DFT results

[rev-vdW-DF2] Ru(dmpd)2 adsorbed on Ru(10-15) precovered with 5.9 NH per nm², 1.69 nm² cell, dmpd: 2,4-dimethylpentadienyl (remark: this method missed its lab check on clean surfaces; the layer rearranges into a higher form than its reference, and a lower one may exist; an adsorbed state may be short-lived; the search may have missed a lower arrangement of the layer): change in adsorption energy from the clean surface (positive if weaker) = 2.94 eV
[r2SCAN+rVV10//rev-vdW-DF2] MoCp2Cl2 adsorbed on Mo(110) precovered with 5.7 CH3 per nm², slab area 1.75 × 10⁻¹⁴ cm² per cell (remark: the same calculation in rev-vdW-DF2 missed its lab check on clean surfaces; an adsorbed state may be short-lived; it may split as it lands): change in adsorption energy from the clean surface (positive if weaker) = 2.17 eV